Simulation summary

| compound | space group | system | method | remark | result |
|---|---|---|---|---|---|
| rhombohedral Pd<sub>5</sub>Sn | R32 | - | RPA@r2SCAN | - | energy of formation -0.40 eV per atom |
| Pd2PtSn | P4/mmm | - | MACE-MPA-0 (machine-learned potential) | - | shear modulus (Hill average) 55.81 GPa; Young's modulus (Hill average) 150.3 GPa; elastic constant C11 222.1 GPa; elastic constant C12 138.2 GPa; elastic constant C13 133.9 GPa; elastic constant C33 216.0 GPa |
| cubic HfAuZn<sub>2</sub> | F-43m | - | DFT-PBEsol | - | volume 16.3 Å³ per atom |
| tetragonal cadmium cyanamide (CdCN<sub>2</sub>) | I-4m2 | - | DFT (LDA) | - | hole mass (harmonic mean over directions) 0.853 m_e; elastic constant C11 87.16 GPa; elastic constant C12 30.68 GPa; elastic constant C13 86.04 GPa; elastic constant C33 232.8 GPa |
| cubic Ti<sub>7</sub>Ge | Pm-3 | - | MACE-MPA-0 (machine-learned potential) | - | energy of formation -0.16 eV per atom |
| tetragonal AlZr<sub>2</sub>Ti | P4/mmm | - | EAM (force field) | - | elastic constant C44 39.10 GPa; Poisson's ratio (Hill average) 0.382; longitudinal speed of sound in a polycrystal 4.764 km/s; transverse speed of sound in a polycrystal 2.081 km/s; elastic Debye temperature 254.8 K |
| monoclinic Ag<sub>2</sub>CuGaF<sub>6</sub> | C2/m | - | SevenNet-l3i5 (machine-learned potential) | - | energy of formation -1.70 eV per atom |
| Zr8Si3Ge | P422 | - | TM | - | density of states within about 0.4 eV of the Fermi level 0.565 states/eV per atom; energy of mixing from Zr2Si and Zr2Ge in the I4/mcm structure 1.101 meV/atom |
| rhombohedral Cd<sub>2</sub>HgMnS<sub>4</sub> | R3m | - | BLYP | not the ground state | net moment 0.62 μB per atom |
| In2GaP3 | I-4m2 | -2.25% biaxial strain in the (001) plane | SCAN | - | calculated band gap 1.21 eV |
| rhombohedral Bi<sub>3</sub>AsS<sub>6</sub> | R3m | - | evGW0@r2SCAN | - | calculated smallest direct gap 0.861 eV |
| monoclinic Ag<sub>2</sub>HgGeS<sub>2</sub>Te<sub>2</sub> | C2 | - | DFT-r2SCAN | - | shortest distance from Te to its first shell of neighbours 2.619 Å; longest distance from Te to its first shell of neighbours 2.831 Å |
| Ta2VMo | Fm-3m | - | TPSS | - | volume 16.2 Å³ per atom |
| TaNb5N6 | P-6m2 | - | DFT-HSE06 | - | density of states within about 0.4 eV of the Fermi level 0.150 states/eV per atom |
| cubic Ag<sub>3</sub>SO<sub>4</sub>F | P-43m | 8 GPa | DFT-HSE06 | - | calculated smallest direct gap 3.818 eV |
| hexagonal CoPd<sub>5</sub> | P-62m | +0.75% biaxial strain parallel to (10-10) | PET-OMat-S (machine-learned potential) | - | volume 14.9 Å³ per atom |
| tetragonal Ni<sub>2</sub>AuGa | P4/mmm | +2.4% biaxial strain parallel to (001) | DFT-r2SCAN | without LO-TO splitting | top optical phonon 233 cm⁻¹ |
| orthorhombic Al<sub>2</sub>NP | Pmn2<sub>1</sub> | +1% biaxial strain parallel to (001) | DFT-PBEsol | without LO-TO splitting | top optical phonon 607 cm⁻¹ |
| tetragonal CaCu<sub>2</sub>GaGe | I4mm | - | DFT-PBEsol | without LO-TO splitting | top optical phonon 230 cm⁻¹ |
| orthorhombic Sr<sub>2</sub>InSi | Amm2 | - | DFT (LDA) | - | volume 29.9 Å³ per atom |
| rhombohedral NbAgCo<sub>3</sub>Ni | R3m | (0001) plane strained biaxially by +1.5%, remaining dimensions unchanged | PBEsol+DMFT | - | largest lasting moment of a d shell in the paramagnet 0.554 μB; largest instantaneous moment of a d shell 1.780 μB; mass enhancement of the quasiparticles 1.899 |
| AlCl3 | R-3 | pressure: 4.5 GPa | HSE06+D3 | - | calculated band gap 6.74 eV |
| WCu2Ni | I4/mmm | - | DFT-PBEsol | - | calculated band gap 0.00 eV |
| CaSrNF | R3m | - | DFT-r2SCAN | - | mean electron mass 0.38 electron masses |
| chalcopyrite magnesium silicon nitride | - | - | DFT-r2SCAN | - | energy of formation -1.34 eV per atom |
| AuSb | I4/mmm | - | DFT-r2SCAN | - | volume 23.6 Å³ per atom |
| Rb2LiIrI6 | P-3m1 | at 2 GPa | DFT-HSE06 | - | calculated band gap 2.39 eV |
| monoclinic FeC<sub>2</sub>N<sub>2</sub>S<sub>2</sub> | C2/m | +0.75% uniaxial strain parallel to [100] | DFT-HSE06 | not the ground state | net moment 0.57 μB per atom |
| rhombohedral HfSi<sub>5</sub>C<sub>6</sub> | R3 | - | GFN1-xTB (tight binding) | without LO-TO splitting | top optical phonon 781 cm⁻¹ |
| rhombohedral Mg<sub>2</sub>Hg<sub>5</sub>S<sub>7</sub> | R3m | - | PET-OMAD-S (machine-learned potential) | - | lowest optical phonon at the zone centre (negative if imaginary) 15.45 cm⁻¹ |
| Mg2Nb2O7 | C2/m | - | SCAN+rVV10 | doubtful: it includes the strain energy of another functional's geometry | energy of formation -3.04 eV per atom |
| tetragonal TaAgZn<sub>2</sub> | P4mm | - | vdW-DF2 | - | energy of formation 0.12 eV per atom |